First-principles data

crystal & symmetry & system & method & remark & result \\
\hline
Mn₅Cr₃Co₄Ge₄ & No. 215 & - & DFT (PBEsol) & doubtful & total magnetic moment per atom 0.56 μB/atom \\
Ni₂In₃ & No. 164 & point defect Mo_Ni, 1 out of 12 & hybrid DFT (HSE06) & - & DOS near EF (about ±0.4 eV) 0.321 states/eV per atom \\